First-principles data

zinc blende Ge₀.₅Si₀.₅, Pb_{Ge} defect, ordered host, 1×10²⁰ defects per cm³ in charge state 0 by PBEsol (partly with r²SCAN force constants) + T-matrix and Boltzmann transport (remark: the same calculation in r2SCAN missed its lab check; the real, disordered material conducts heat much less well) => LTC at 300 K with a 20 nm boundary MFP 7.55 W/(m·K), LTC at 300 K with a 100 nm boundary MFP 15.1 W/(m·K), LTC at 300 K with a 1000 nm boundary MFP 24.3 W/(m·K)
cyclo[CH₂CHCHCHCHCHCHCH]* + O* → cyclo[CHCHCHCHCHCHCHCH]* + OH* on Cu(111) by rev-vdW-DF2 => transition-state C–H bond length for the bond being broken 1.28 angstrom, forming H-O bond distance at the TS 1.36 angstrom, modulus of the imaginary harmonic frequency of the transition structure on a rigid slab 991 cm^-1, total net Bader charge of the adsorbed species in the TS geometry -1.16 e, zero-point energy contribution to the forward activation barrier -0.13 eV
neutral Ti atom interacting with a neutral Sb atom in vacuum, lowest state found, referenced to the free atoms by scalar-relativistic ωB97M-V (remark: not checked against measurements) => two-body interaction energy at 0.6 Å separation 1051.0 eV, two-body interaction energy at 0.7 Å separation 611.2 eV, two-body interaction energy at 0.8 Å separation 380.4 eV, two-body interaction energy at 0.9 Å separation 249.6 eV, two-body interaction energy at 1 Å separation 168.0 eV, two-body interaction energy at 1.1 Å separation 113.3 eV
the reaction Ru(CH2CHCHCH2)(PhEt)* → Ru(CH2CHCHCH2)* + PhEt* on Ru(0001), PhEt: ethylbenzene by harmonic transition-state theory on rev-vdW-DF2 (remark: this method missed its lab check on barriers) => log10 of the rate constant of the forward reaction in s⁻¹ at 200 °C 11.8, log10 of the rate constant of the forward reaction in s⁻¹ at 300 °C 12.1, log10 of the rate constant of the forward reaction in s⁻¹ at 400 °C 12.2, log10 kb (s⁻¹ per site, unit coverages) at 300 °C 2.5, log10 of the reactive sticking coefficient at 300 °C 0.0
tetragonal polymorph of ZrO₂ (P42/nmc) with titanium replacing 37.5% of the host cations, stress-free, Zr₂₀Ti₁₂O₆₄ SQS supercell, one configuration by r2SCAN (remark: not checked against measurements; the tetragonal cell is distorted, and is tetragonal only on average) => average ion-clamped dielectric constant ε∞ 5.52
amorphous GaZnO_x (Ga/Zn = 1/5), Zn atom (neighbours O at 1.89, 1.99 and 2.08 Å; H at 1.56 Å; nearest metal Zn at 2.80 Å; 1.56 Å from the defect) at an O vacancy holding one H (charge -1; as H on metal; the missing O was bonded to 4 Zn; nearest metals Zn at 1.7 Å, Zn at 2.1 Å, Zn at 2.2 Å, Zn at 2.7 Å and Ga at 3.1 Å) by HSE06 on r²SCAN geometries (remark: such values missed their lab check; a learned potential made the glass; it may ionize in a larger cell; metals trap two of the electrons, and in HSE06 such forms are almost never as stable as charge +1) => C_Q(⁶⁷Zn) -27.2 MHz, quadrupole asymmetry parameter η 0.40
m-ZrO₂, N_{O} defect, charge 0, spin 1/2, on the O site with 3 Zr at a mean 2.09 Å, about C1 symmetry, nucleus: Zr with 6 O at 2.05 to 2.27 Å and 1 N at 2.12 Å, 2.12 Å from the atom with the most spin by PBEsol on HSE06 geometries (remark: this charge is never the stable one; the isotropic part is numerically unsure by about 3 MHz; the isotropic part lacks core polarization) => a_iso(⁹¹Zr) 11.2 MHz
NiSi (space group Pnma, orthorhombic), H bound to the Si vacancy by r2SCAN (remark: not checked against measurements) => log₁₀ cv for 50% H trapping at 100 °C (cv in vacancies per host atom) -17.6, log₁₀ cv for 50% H trapping at 400 °C (cv in vacancies per host atom) -9.9, log₁₀ cv for 50% H trapping at 800 °C (cv in vacancies per host atom) -6.3
gas-phase reaction of Ir(CH₂CHCH₂)(CO)₂ with NH₃ giving the oxidative-addition product IrH(CH₂CHCH₂)(NH₂)(CO)₂ by transition-state theory with Eckart tunneling on ωB97M-V//ωB97X-D3(BJ) (remark: this method missed its lab check on rates; may be far slower at low pressure) => log10 of the per-collision reaction probability at 100 °C in the high-pressure limit -23.6, log10 of the per-collision reaction probability at 200 °C in the high-pressure limit -19.6, log10 of the per-collision reaction probability at 300 °C in the high-pressure limit -16.9, log10 of the per-collision reaction probability at 400 °C in the high-pressure limit -15.0
glassy InGaZnO₄, nearest metal to an H on metal at an O vacancy holding two H (charge 0) by r²SCAN ΔSCF (remark: not checked against measurements; a learned potential made the glass; some sites include a lasting rearrangement of the glass) => mean shift in Ga 2p core-electron binding energy (ΔCEBE) across 7 sites where the atom is gallium, measured from that element's average in the defect-free film 0.08 eV, lowest shift in Ga 2p core-electron binding energy (ΔCEBE) among 7 gallium sites, measured from the gallium mean in the defect-free film -0.29 eV, Ga 2p core-level binding energy shift relative to the Ga average in the defect-free film (maximum over 7 sites where the atom is Ga) 0.27 eV, 1σ spread of the Ga 2p core-level binding-energy shift over 7 sites where that atom is Ga 0.20 eV, mean shift in In 3d core-electron binding energy (ΔCEBE) across 8 sites where the atom is indium, measured from that element's average in the defect-free film 0.04 eV, lowest shift in In 3d core-electron binding energy (ΔCEBE) among 8 indium sites, measured from the indium mean in the defect-free film -0.22 eV
gas-phase Co(SiH₃)(CO) fragmentation yielding Co(CO) and SiH₃ by B2GP-PLYP-D3(BJ)//ωB97X-D3(BJ) (remark: not checked against measurements) => BDE(0 K) 2.91 eV
hydrogenated amorphous silicon carbide (SiC:H) with 42% H (modelled as Si40C44H60), one HF molecule, at one cell's lowest site, centred 2.38 Å from the nearest atom of the undisturbed glass, closest contact H to C 1.79 Å by r²SCAN+rVV10 (remark: not checked against measurements; the glass is a bond-switching model) => gas insertion energy E_ins (w.r.t. the free gas, negative for binding) -0.53 eV, vibrational zero-point contribution to the solution energy E_sol 0.06 eV